First-principles data

Q: What does r²SCAN give for Pt2RhMo (space group #25)?
A: The L* is 87, the color coordinate a* is -1, the CIE b* is -2 and the CIELAB chroma C* is 2.

Q: What does r²SCAN give for RhCoSrAs2 (space group #119)?
A: The modulus of rigidity is 34.6 GPa, the Young's modulus E is 89.7 GPa, the Poisson's ratio is 0.30, the calculated density is 6.84 g cm⁻³, the bulk modulus (K) is 71.2 GPa and the A_U is 0.65.